Computed values

r2SCAN run on cadmium orthoborate (space group P-1, triclinic), (011) surface plane finished: ionization potential = 6.17 eV
r²SCAN+rVV10 run on P4O8 (space group C2/c), (11-1) surface finished: ionization potential = 7.45 eV
r²SCAN+U run on chromium(II) phosphate (space group P21/c, monoclinic), (011) surface plane finished: ionization potential = 4.61 eV
r²SCAN+U run on Y7GaCr8Te8O48 (space group P-1, triclinic), (001) surface plane finished: ionization potential = 6.17 eV
r2SCAN run on BaGeTeO6 (space group P312, trigonal), (2-1-12) surface plane finished: ionization potential = 6.57 eV
r2SCAN run on Hf2ZrN4 (space group Cmcm, orthorhombic), (001) surface plane finished: ionization potential = 5.45 eV
r2SCAN run on NdZnPO (space group R-3m), (0001) surface (remark: 4f levels left out) finished: ionization potential = 4.71 eV
r²SCAN+U+rVV10 run on La3VO6 (space group Cmc21, orthorhombic), (110) surface plane finished: ionization potential = 2.35 eV
r2SCAN run on Bi2ZrO5 (space group Pnma, orthorhombic), (011) surface plane finished: ionization potential = 5.47 eV
r²SCAN+rVV10 run on rutile GeO2 (space group P42/mnm), (301) surface finished: ionization potential = 7.89 eV
r2SCAN run on Ra2Nb2O7 (space group Cmcm, orthorhombic), (010) surface plane finished: ionization potential = 7.19 eV
r2SCAN run on Cu3ScSe3 (space group R-3, rhombohedral), (0001) surface plane finished: ionization potential = 5.54 eV
r²SCAN+rVV10 run on CdBeSe2 (space group P-4m2, tetragonal), (112) surface plane finished: ionization potential = 5.91 eV
r²SCAN+rVV10 run on CuAu-ordered InAlAs2, (112) surface plane finished: ionization potential = 5.41 eV
r²SCAN+rVV10 run on Na3AlP2 (space group Ibam, orthorhombic), (010) surface plane finished: ionization potential = 2.76 eV
r2SCAN run on PrScS3 (space group Pnma, orthorhombic), (121) surface plane (remark: 4f levels left out) finished: ionization potential = 6.20 eV
r²SCAN+U run on BaSrNiWO6 (space group F-43m, cubic), (110) surface plane finished: ionization potential = 5.94 eV
r²SCAN+rVV10 run on Al2Si2O7 (space group C2/c, monoclinic), (11-1) surface plane finished: ionization potential = 8.35 eV
r²SCAN+rVV10 run on NaAl(AsO4)F (space group C2/c, monoclinic), (100) surface plane finished: ionization potential = 7.70 eV
r2SCAN run on dicalcium magnesium disilicate (space group P-421m, tetragonal), (101) surface plane finished: ionization potential = 5.89 eV
r2SCAN run on Rb2In4O7 (space group P-31m), (11-20) surface finished: ionization potential = 5.51 eV
r2SCAN run on AgZn2O(BO3) (space group P21/c, monoclinic), (100) surface plane finished: ionization potential = 6.05 eV
r2SCAN run on RbCu3O2 (space group P-3m1, trigonal), (0001) surface plane finished: ionization potential = 2.25 eV
r²SCAN+rVV10 run on SiC6P2H18Cl4 (space group P21/c, monoclinic), (100) surface plane finished: ionization potential = 6.26 eV